Simulation summary

* hydroxylated (101) surface of α-cristobalite SiO2, 4.9 OH nm⁻², all single silanols, reaction O-H* + ZrCl4 → O-ZrCl3* + HCl (first ligand exchange), 1.63 nm² cell: r2SCAN+rVV10 (remark: not checked against measurements) energy of adsorption before reaction, with negative values for bound states -1.18 eV, energy change on going from the separated reactants to the separated products -0.44 eV, energy of the separated products relative to the separated reactants, at the best site found -0.62 eV, ΔE_rxn from the separated reactants to the adsorbed products, prior to desorption -0.61 eV, E_des (product) 0.18 eV
* hydroxylated α-Al2O3(0001), with 15.3 bridging OH per nm², N atom (in C6H6N; bonded to H and C, and to 2 Al of the surface; donating 2 H bonds to O) of the adsorbed product of the step OH* + aniline → NHPh* + H2O, coverage 0.73 per nm²: r2SCAN on r2SCAN+rVV10 geometries (remark: the product may have lower forms) Bader effective charge of nitrogen in the ground state -1.58 e, Bader charge on N in the core-hole state, including the charge of the hole -1.40 e, extra electrons in the adsorbate's Bader volumes with the core hole relative to the ground state (overestimate of charge transfer) 0.18
* Sn_Ga-H complex near the a-Al2O3/a-InGa3Zn2O8 interface, 2.2 Å into the amorphous InGa3Zn2O8 from interface 1: r²SCAN (remark: one site in one model; not checked against measurements) energy to release H to an interstitial site 5.5 Å into amorphous InGa3Zn2O8, Fermi level at the VBM of amorphous InGa3Zn2O8 -0.33 eV, H binding energy relative to interstitial H 5.5 Å into a-InGa3Zn2O8, positive if bound, E_F at midgap of a-InGa3Zn2O8 -0.33 eV, binding energy of H relative to interstitial H at 5.5 Å into the amorphous InGa3Zn2O8, positive for bound, E_F at the a-InGa3Zn2O8 CBM -0.33 eV
* single substitutional O impurity in the surface plane of Ru(10-11), O relaxes off the site: RPBE on rescaled rev-vdW-DF2 geometries (remark: the same calculation in rev-vdW-DF2 missed its lab check on pure metals) substitution energy of O for Ru (O referenced to gas-phase H2O minus H2, Ru to solid Ru) 0.82 eV, solute segregation energy (zero at the corresponding site 4.4 Å deep, negative where this site is more stable) -3.25 eV
* the reaction CH3CH2CHCH2* → CH3CHCHCH2* + H* on Ir(211): harmonic transition-state theory on r2SCAN+rVV10//rev-vdW-DF2 (remark: the same calculation in rev-vdW-DF2 missed its lab check on barriers) decadic logarithm of the forward rate coefficient in s⁻¹ at 200 °C 12.5, decadic logarithm of the forward rate coefficient in s⁻¹ at 300 °C 12.6, decadic logarithm of the forward rate coefficient in s⁻¹ at 400 °C 12.6, lg(k_rev/s⁻¹) at 300 °C, site-normalised, unit coverages 2.9, log10 of the reaction probability per gas-surface collision at 300 °C 0.0
* GaN, Ru substituting for Ga (Ru_Ga), with the pure elements as reservoirs: r2SCAN with HSE06 band edges (remark: not checked against measurements) defect formation energy at mid-gap 3.82 eV, favored charge state for the Fermi level at the gap center 1 e
* bare molybdenum(110), bis(ethylbenzene)molybdenum adsorbed on a full inhibitor layer of bis(dimethylamino)dimethylsilane (bound by SiMe2(NMe2)2 → SiC6H17N2* + ½ H2; 2.0 per nm²), less one molecule per cell,, 1.54 nm² cell: transition-state theory on rev-vdW-DF2//r2SCAN+rVV10 (remark: not checked against measurements; a structure isn't fully relaxed; with estimated vibrations) Arrhenius parameter E_a of molecular desorption at 250 °C 1.99 eV, decadic logarithm of the molecular desorption rate constant in s⁻¹ at 150 °C -4.7, decadic logarithm of the molecular desorption rate constant in s⁻¹ at 250 °C -0.1, decadic logarithm of the molecular desorption rate constant in s⁻¹ at 350 °C 3.0
* H_i in a-InGaZnO4 (quench rate 3 K/ps): r²SCAN (remark: a learned potential made the glass; not checked against measurements; in r2SCAN it would probably ionise first at some sites) std. dev. of the lowest single-hop energy barrier over sites, H migration among metal sites, charge state -1 0.36 eV
* mono-F-terminated Si(111), one F per top-layer Si, etch step (*Si)SiF3 → *SiF + SiF2(g) (SiF2 leaving; once the site has reacted with 2 F2), 1.15 nm² cell: HSE06-D3(BJ)//r2SCAN+rVV10 with a ωB97M-V cluster correction (remark: not checked against measurements; an adsorbed atom starts beneath the surface) E_rxn to the adsorbed product state 1.21 eV
* SrTiO3-based perovskite alloy with 1 La on the Sr sublattice and 1 N on the O sublattice per 8 formula units, lowest arrangement found, stress-free, space group C2, pseudocubic axes a ≤ b ≤ c: LDA (remark: not checked against measurements; functionals disagree on whether it's polar; omits the quantum motion that keeps real SrTiO3 non-polar; includes local shifts around the defects) average Ti polar off-centering along a 0.016 Å, average polar shift of Ti in the b direction 0.016 Å, average c-axis polar displacement of titanium atoms 0.000 Å
* hexagonal TaN (P-6m2, no. 187), suspended 0.43 nm diameter [2-1-10]-oriented nanowire, 4 atoms per repeat, as Ta2N2: r²SCAN (remark: this method missed its lab check on elements' work functions; magnetic here, unlike the bulk, perhaps spuriously) WF 4.28 eV
* gas-phase reaction Ru(EtCp)Et(CO)2 + NH3 → Ru(EtCp)(NH2)(CO)2 + C2H6: CCSD(T)//PBE0-D3(BJ) (remark: not checked against measurements; the barrier from the reactants' complex may be much higher) enthalpy of activation, ΔH‡, at T = 298 K for a single step, with separated reactants as the zero of enthalpy 247.1 kJ/mol
* Al (Fm-3m), free-standing 0.69 nm thick (111) film, 3 atomic layers, with 7.3 H atoms/nm² adsorbed in an ordered layer on the top face: r²SCAN (remark: the adsorbed layer is unstable against desorbing as molecules) perpendicular offset Δz of H above the highest-lying atom of the film 0.92 Å, shortest H–Al adsorbate–substrate distance 1.90 Å
* cubic ZnTe (F-43m, no. 216), full screw dislocation, Burgers vector 1/2⟨110⟩, line along ⟨110⟩, lowest core structure found, dipole array with cores 21 Å apart: HSE06 on r2SCAN geometries (remark: not checked against measurements) dislocation line energy (core + elastic) 0.500 eV/Å
* Cu2O(100) with 5.6 bridging OH per nm² (a model of copper's native oxide), reaction O-H* + MoCl5 → O-MoCl4* + HCl at a full inhibitor layer of acetylacetone (enol) (bound by Hacac + OH* → C5H7O2* + H2O; 2.8 per nm²), less one molecule per cell,, 1.43 nm² cell: HSE06-D3(BJ)//r2SCAN+rVV10 (remark: not checked against measurements; its electronic state is in doubt) ΔE_r for non-interacting reactants going to non-interacting products -1.73 eV
* RhH(PF3)4(a) → RhH(PF3)3(a) + PF3(a) on phosphorus-precovered rhodium (111) at 5.1 P nm⁻², 1.57 nm² cell: r2SCAN+rVV10//rev-vdW-DF2 (remark: this method puts whole depositions too far uphill; the surface itself rearranges; the slab's lower magnetic state isn't used) reaction energy E_rxn, non-interacting separate adsorbates -2.01 eV
* Nb/N co-substituted polar orthorhombic ZrO2, Nb at 6.25% of the cation sublattice and N at 3.12% of the anion sublattice, stress-free, one quasi-random Zr30Nb2O62N2 cell: r2SCAN+rVV10 effective coordination number of N 3.3, average bond distance of N to its bonded neighbors 2.089 Å
* imidazole adsorbed on bare monoclinic WO3(001), coverage 0.92 per nm², intact: ωB97M-V//r2SCAN+rVV10 adsorption energy (negative if bound) -1.69 eV
* aqueous cleavage of the Si-O bond of Si(OSiH3)(OH)2-OSiH3 (a cluster model of SiO2) by water (helped by acetic acid), 3 further explicit waters, etchant at 1 mol/L, associative path: r2SCAN-D4/SMD//B3LYP-D4 (remark: this method missed its lab check; in ωB97M-V/SMD it lies below a neighboring minimum, so is no barrier from that side) ΔG‡(TS2, H transfer) measured from the separated reactants at 25 °C 61.1 kJ/mol, G(TS3, H transfer) − G(isolated reactants) at 25 °C 62.6 kJ/mol, free energy of the Si–O bond-breaking transition state TS4 relative to the isolated reactants at 25 °C 72.2 kJ/mol
* CH3CH(CH3)NCHCO* → CH3CH(CH3)NCH* + CO* on Ni(111): rev-vdW-DF2 (remark: not checked against measurements) reaction energy E_rxn, non-interacting separate adsorbates -0.95 eV
* zinc-blende GaAs (F-43m), Na on Ga's site, charge -2, atom: As with 3 Ga at 2.39 Å and 1 Na at 2.60 Å, 2.6 Å from the defect: r2SCAN ΔSCF (remark: such values missed their lab check; one k-point can split like atoms by about 0.3 eV) As 3d core-level shift relative to the perfect crystal -1.22 eV, initial-state term of ΔE_B(As 3d) (defective minus perfect crystal) -1.30 eV, final-state term of the As 3d CLS (referenced to the defect-free bulk) 0.08 eV
* O vacancy with 2 added F near the a-SiO2/a-InGaZnO4 interface (model 2), 3.2 Å into the amorphous InGaZnO4 from interface 1: HSE (remark: one site in one model; a nearby site is lower; a lower state of another sort isn't counted; a lower structure may be missing; includes a wider rearrangement of the stack; not checked against measurements) reaction energy for defect passivation using F2 molecules as source or sink of atoms, Fermi level at the middle of the amorphous InGaZnO4 band gap (exothermic negative) -6.12 eV, ΔE_rxn for passivation from 2 HF releasing H2 (exothermic negative), at mid-gap E_F of amorphous InGaZnO4 -0.31 eV
* Σ51 (551)[1-10] symmetric tilt grain boundary in diamond-cubic Ge: r²SCAN shortest Ge–Ge interatomic distance 2.39 Å
* baddeleyite-type HfO2, defect pair of Al substituting for Hf and Al substituting for Hf (Al_Hf–Al_Hf), charge 0, atom: O with 1 O at 1.48 Å, 1 Al at 1.86 Å and 1 Hf at 2.36 Å, 1.9 Å from the defect: r²SCAN ground-state partial charge on oxygen from Bader analysis -0.81 e, O Bader charge variation ΔQ with respect to the perfect lattice 0.54 e